| Crystal | Symmetry | System | Method | Remark | Wavenumber of the lowest-lying optical phonon at the Brillouin zone centre (negative if imaginary) [cm^-1] |
|---|---|---|---|---|---|
| C14H20CuF12N2O2 | P2/c | at 1.5 GPa | SevenNet-l3i5+D3(BJ) (machine-learned potential) | - | 21.85 |
| MnZn12 | Im-3 | - | PET-OMat-S (machine-learned potential) | - | 55.12 |
| ordered BaI1.5Br0.5 | P-3m1 | - | SevenNet-0 (machine-learned potential) | - | 16.32 |
| In2SeS | P2/m | - | r2SCAN | doubtful: it relaxed to a cell whose proportions differ from the given one's by over 8% | 38.46 |
| In4GaSb5 | I-4 | - | PBEsol | - | 48.99 |
| Sc2Co4SnGe | P4/nmm | - | PBEsol | - | 87.27 |
| Au2GaRuSc4 | R-3m | - | PBEsol | - | 49.96 |
| Al6NiRu5 | Cmmm | - | PET-OMat-S (machine-learned potential) | - | 110.4 |
| MgCdSi2As4 | I-4 | - | MACE-MPA-0 (machine-learned potential) | - | 56.28 |
| Ag5Hg4 | I4/mmm | - | SevenNet-0 (machine-learned potential) | - | 31.18 |
| F6NaTa | P42/mcm | - | HSE06 | - | 30.26 |
| InKO2 | R-3m | - | LDA | - | -125.2 |
| Al2As3B | Imm2 | +2.25% shear strain between [001] and [100] | PBEsol | - | 88.48 |
| Rh2Ru3Sc6 | Immm | - | PET-OMat-S (machine-learned potential) | - | 85.21 |
| In3La2Se6Y | C2/m | - | SevenNet-0 (machine-learned potential) | - | 32.14 |
| ILiO2 | Cmcm | - | LDA | doubtful: it relaxed to a cell whose proportions differ from the given one's by over 8% | 69.77 |
| Hf5S3Te | Cm | - | PET-MAD-S 1.6 (machine-learned potential) | - | 80.99 |
| HfTa2W8 | C2/m | - | PET-MAD-S 1.6 (machine-learned potential) | - | 94.62 |
| AuPbScSe3 | P21/m | - | PET-OMAD-S (machine-learned potential) | doubtful: it relaxed to a cell whose proportions differ from the given one's by over 8% | 22.80 |
| AgNa2Cl3 | P-3m1 | - | r2SCAN | - | 64.87 |
| CsPtO6I | P312 | - | MACE-MPA-0 (machine-learned potential) | - | 24.00 |
| AuNiPd2Sn4 | P-3m1 | - | PBEsol | - | 61.12 |
| Ca4V3O10 | I4/mmm | - | SevenNet-0 (machine-learned potential) | - | 51.94 |
| CoIn2O6Ti | R3 | - | CHGNet 0.3.0 (machine-learned potential) | - | 88.78 |